Simulation summary

r2SCAN meta-GGA run on PdAg2 (C2/m) finished: permittivity at 633 nm (ε1) = -7.1, permittivity at 633 nm (ε2) = 15